r2SCAN on HSE06 geometries run on diamond cubic Si (Fd-3m), Au on Si's site next to interstitial C, charge 0, spin 3/2, about Cs symmetry, nucleus: Si with 1 C at 1.83 Å, 3 Si at 2.32 to 2.50 Å and 1 Au at 2.48 Å, 1.83 Å from the atom with the most spin (remark: a state with opposed spins is lower; the ground state is unsure) finished: ∫(ρ↑ − ρ↓) dV over the atom's Voronoi cell = 0.138 electrons